First-principles data

| Formula | Space group | System | Functional | Remark | Result |
|---|---|---|---|---|---|
| Bi2SrO4 | C2/m | Ta at the Bi position (Ta_{Bi}) | the study of a defect in HSE06 (with r²SCAN+rVV10's lattice and size correction) | - | HSE06 donor ionization energy 1.25 eV; deepest defect transition level measured from the nearer of the VBM and CBM (HSE06) 1.25 eV |
| Ho3ONSe2 | C2/m | F at an interstitial site (F_{i}) | the study of a defect in HSE06 (with r²SCAN's lattice and size correction) | 4f levels left out | HSE06 donor ionization energy 2.16 eV; acceptor transition level of the defect above the valence band maximum (HSE06) 0.83 eV; deepest defect transition level measured from the nearer of the VBM and CBM (HSE06) 0.83 eV |
| Bi3O2S3 | I4/mmm | interstitial Mg | the study of a defect in HSE06 (with r²SCAN+rVV10's lattice and size correction) | - | HSE06 donor ionization energy 0.15 eV; deepest defect transition level measured from the nearer of the VBM and CBM (HSE06) 0.32 eV |
| ZrHf3O8 | P-1 | Ti at the Zr position (Ti_{Zr}) | the study of a defect in HSE06 (with r²SCAN's lattice and size correction) | - | HSE06 donor ionization energy 4.86 eV; acceptor transition level of the defect above the valence band maximum (HSE06) 3.63 eV; deepest defect transition level measured from the nearer of the VBM and CBM (HSE06) 1.92 eV |
| WSn2O5 | P2_1/c | C at an interstitial site (C_{i}) | the study of a defect in HSE06 (with r²SCAN+rVV10's lattice and size correction) | - | HSE06 donor ionization energy 1.41 eV; acceptor transition level of the defect above the valence band maximum (HSE06) 1.78 eV; deepest defect transition level measured from the nearer of the VBM and CBM (HSE06) 1.45 eV |
| SnGe4O9 | C2 | Ga on Sn's site | the study of a defect in HSE06 (with r²SCAN's lattice and size correction) | - | HSE06 donor ionization energy 2.71 eV; acceptor transition level of the defect above the valence band maximum (HSE06) 2.17 eV; deepest defect transition level measured from the nearer of the VBM and CBM (HSE06) 2.17 eV |
| CdMg2SeS2 | Cmc2_1 | N at the S position (N_{S}) | the study of a defect in HSE06 (with r²SCAN+rVV10's lattice and size correction) | - | HSE06 donor ionization energy 2.57 eV; acceptor transition level of the defect above the valence band maximum (HSE06) 0.88 eV; deepest defect transition level measured from the nearer of the VBM and CBM (HSE06) 0.88 eV |
| MgZn2Te3 | Cc | Rh on Mg's site | the study of a defect in HSE06 (with r²SCAN+rVV10's lattice and size correction) | - | HSE06 donor ionization energy 2.55 eV; acceptor transition level of the defect above the valence band maximum (HSE06) 1.41 eV; deepest defect transition level measured from the nearer of the VBM and CBM (HSE06) 1.18 eV |
| Al3Sm5BaSi9ON20 | P1 | Li at an interstitial site (Li_{i}) | the study of a defect in HSE06 (with r²SCAN's lattice and size correction) | 4f levels left out | HSE06 donor ionization energy 0.81 eV; acceptor transition level of the defect above the valence band maximum (HSE06) 3.23 eV; deepest defect transition level measured from the nearer of the VBM and CBM (HSE06) 0.81 eV |
| orthorhombic GeS | Pnma | Cr on Ge's site | the study of a defect in HSE06 (with r²SCAN+rVV10's lattice and size correction) | - | HSE06 donor ionization energy 1.58 eV; acceptor transition level of the defect above the valence band maximum (HSE06) 1.51 eV; deepest defect transition level measured from the nearer of the VBM and CBM (HSE06) 0.18 eV |
| In4As3P | Pmm2 | Ga at an interstitial site (Ga_{i}) | a hydrogen-like model (on r²SCAN+rVV10's band mass) | a hydrogen-like estimate | HSE06 donor ionization energy 0.00 eV |
| Bi2W3O16Te2 | C2/c | vanadium at the Bi position | the study of a defect in HSE06 (with r²SCAN's lattice and size correction) | - | HSE06 donor ionization energy 2.14 eV; acceptor transition level of the defect above the valence band maximum (HSE06) 3.15 eV; deepest defect transition level measured from the nearer of the VBM and CBM (HSE06) 2.14 eV |
| SnZnSbAs | Cc | Bi at the Zn position (Bi_{Zn}) | a hydrogen-like model (on r²SCAN+rVV10's band mass) | a hydrogen-like estimate | HSE06 donor ionization energy 0.00 eV; deepest defect transition level measured from the nearer of the VBM and CBM (HSE06) 0.00 eV |
| NiAs-type MgTe | P63/mmc | Tl on Mg's site | the study of a defect in HSE06 (in r²SCAN+rVV10's lattice) | - | HSE06 donor ionization energy 1.06 eV; acceptor transition level of the defect above the valence band maximum (HSE06) 0.65 eV; deepest defect transition level measured from the nearer of the VBM and CBM (HSE06) 0.65 eV |
| Hf2LiNa3S6 | C2/m | In at the Hf position (In_{Hf}) | the study of a defect in HSE06 (with r²SCAN's lattice and size correction) | - | HSE06 donor ionization energy 2.25 eV; acceptor transition level of the defect above the valence band maximum (HSE06) 0.76 eV; deepest defect transition level measured from the nearer of the VBM and CBM (HSE06) 0.76 eV |
| pyrochlore Ta2Cd2O7 | - | Ge at the Cd position (Ge_{Cd}) | the study of a defect in HSE06 (with r²SCAN's lattice and size correction) | - | HSE06 donor ionization energy 0.73 eV; deepest defect transition level measured from the nearer of the VBM and CBM (HSE06) 0.73 eV |
| BiGa8As7 | F-43m | Ru at the Ga position (Ru_{Ga}) | the study of a defect in HSE06 (with r²SCAN's lattice and size correction) | - | HSE06 donor ionization energy 0.19 eV; deepest defect transition level measured from the nearer of the VBM and CBM (HSE06) 0.19 eV |
| Al4SbAs3 | P-43m | S at the As position (S_{As}) | a hydrogen-like model (on r²SCAN+rVV10's band mass) | a hydrogen-like estimate | HSE06 donor ionization energy 0.03 eV; deepest defect transition level measured from the nearer of the VBM and CBM (HSE06) 0.03 eV |
| sinoite (Si2ON2) | - | F at an interstitial site (F_{i}) | the study of a defect in HSE06 (with r²SCAN's lattice and size correction) | - | HSE06 donor ionization energy 5.57 eV; acceptor transition level of the defect above the valence band maximum (HSE06) 1.08 eV; deepest defect transition level measured from the nearer of the VBM and CBM (HSE06) 1.08 eV |
| wurtzite InP | P6_3mc | Zn at an interstitial site (Zn_{i}) | the study of a defect in HSE06 (with r²SCAN+rVV10's lattice and size correction) | - | HSE06 donor ionization energy 0.36 eV; deepest defect transition level measured from the nearer of the VBM and CBM (HSE06) 0.68 eV |
| InSiTe3 | P-31m | Si antisite on the In site (Si_{In}) | the study of a defect in HSE06 (with r²SCAN+rVV10's lattice and size correction) | - | HSE06 donor ionization energy 0.44 eV; acceptor transition level of the defect above the valence band maximum (HSE06) 0.69 eV; deepest defect transition level measured from the nearer of the VBM and CBM (HSE06) 0.44 eV |
| AlInZnO4 | Cmcm | Ti at the Al position (Ti_{Al}) | a hydrogen-like model (on r²SCAN's band mass) | a hydrogen-like estimate | HSE06 donor ionization energy 0.03 eV; deepest defect transition level measured from the nearer of the VBM and CBM (HSE06) 0.03 eV |
| DyNaSe2 | R-3m | As at the Se position (As_{Se}) | the study of a defect in HSE06 (on r²SCAN+rVV10's structures) | 4f levels left out | HSE06 donor ionization energy 2.22 eV; acceptor transition level of the defect above the valence band maximum (HSE06) 0.88 eV; deepest defect transition level measured from the nearer of the VBM and CBM (HSE06) 0.88 eV |
| U2CaSrO8 | R-3m | Sc at the Ca position (Sc_{Ca}) | the study of a defect in HSE06 (with r²SCAN's lattice and size correction) | - | HSE06 donor ionization energy 1.11 eV; deepest defect transition level measured from the nearer of the VBM and CBM (HSE06) 1.11 eV |